Calculated properties

r²SCAN-D4//ωB97X-D3(BJ) run on dissociative (e,2e) ionization of gas-phase B(CF₃)Cl₂ to CF₃⁺ and neutral BCl₂ (remark: not checked against measurements) finished: 0 K thermochemical limit for the reaction = 13.05 eV
PBE0-D3(BJ)//ωB97X-D3(BJ) run on gas-phase dissociative electron attachment e⁻ + RhCp(CO)(NMe3) → RhCp(NMe3)⁻ + CO (remark: not checked against measurements; the double hybrid and the other functionals disagree; a ground state's spin is unsure) finished: 0 K thermochemical limit for the reaction = 2.34 eV
B2GP-PLYP-D3(BJ)//ωB97X-D3(BJ) run on loss of H⁻ from Si₂H₅ on gas-phase electron attachment to leave neutral SiH₃SiH (remark: not checked against measurements) finished: 0 K thermochemical limit for the reaction = 2.53 eV
CCSD(T)//ωB97X-D3(BJ) run on electron-induced heterolytic cleavage CFI₃ → CFI₂⁺ + I⁻ in the gas phase (remark: not checked against measurements) finished: 0 K thermochemical limit for the reaction = 6.50 eV
ωB97M-V//ωB97X-D3(BJ) run on loss of H⁻ from SnH₂(NH₂)₂ on gas-phase electron attachment to leave neutral SnH(NH₂)₂ (remark: not checked against measurements) finished: 0 K thermochemical limit for the reaction = 2.28 eV
PBE0-D3(BJ)//ωB97X-D3(BJ) run on gas-phase DEA reaction AlHFCl + e⁻ → AlHCl⁻ + F (remark: not checked against measurements) finished: 0 K thermochemical limit for the reaction = 4.96 eV
r²SCAN-D4//ωB97X-D3(BJ) run on gas-phase electron-impact dissociative ionization e + ClF₂ → ClF⁺ + F + 2e (remark: not checked against measurements) finished: 0 K thermochemical limit for the reaction = 13.69 eV
CCSD(T)//ωB97X-D3(BJ) run on Ru⁻ + NH₃ channel in DEA to Ru(NH₃) in the gas phase (remark: not checked against measurements; a ground state's spin is unsure; an atom's spin-orbit lowering may be too small) finished: 0 K thermochemical limit for the reaction = -0.63 eV
CCSD(T)//ωB97X-D3(BJ) run on the gas-phase dissociative ionization e⁻ + MgEt(NH2) → Mg(NH2) + C2H5⁺ + 2 e⁻ (remark: not checked against measurements) finished: 0 K thermochemical limit for the reaction = 10.54 eV
ωB97M-V//ωB97X-D3(BJ) run on gas-phase dissociative ionization e⁻ + FeMe2 → FeMe⁺ + CH3 + 2 e⁻ (remark: not checked against measurements) finished: 0 K thermochemical limit for the reaction = 9.71 eV
ωB97M-V//ωB97X-D3(BJ) run on gas-phase dissociative ionization e⁻ + Fe(C4H6) → Fe⁺ + 1,3-C4H6 + 2 e⁻, ligand: butadiene (remark: not checked against measurements; a ground state's spin is unsure) finished: 0 K thermochemical limit for the reaction = 8.81 eV
PBE0-D3(BJ)//ωB97X-D3(BJ) run on the gas-phase dissociative electron attachment e⁻ + SnH2(OMe2) → SnH2⁻ + Me2O (remark: not checked against measurements) finished: 0 K thermochemical limit for the reaction = -0.61 eV